| Formula | Symmetry | Method | Remark | ΔEf [eV/atom] |
|---|---|---|---|---|
| Th4N4I3Br | I4mm | r2SCAN+SOC | - | -2.15 |
| RhCu5 | R32 | optB88-vdW | doubtful: it includes the strain energy of another functional's geometry | 0.04 |
| RbCd4P2As | R-3m | GGA-PBEsol | - | -0.20 |
| Ti₄AsPS₄ | No. 10 | BEEF-vdW | - | -1.17 |